Calculated properties

Q: What does harmonic transition-state theory on RPBE//rev-vdW-DF2 give for the loss of one H atom from adsorbed CH3CH2OH to the Ru(0001) surface, leaving CH2CH2OH* and H*, at a CH2CHCHCH2 precoverage of 2.0 per nm² (1.02 nm² cell)?
A: The log10 of the backward rate constant in site⁻¹ s⁻¹ at 300 °C and unit coverages is 6.4.

Task: estimate the harmonic transition-state theory on RPBE//rev-vdW-DF2 result for the reaction Ir(Cp)* + O* → Ir(cyclo[CCHCHCHCH])* + OH* on Ir(111) (remark: an adsorbate's ring lies on the surface, and has nearly left its metal).
Answer: log10 of the backward rate constant in site⁻¹ s⁻¹ at 300 °C and unit coverages 9.9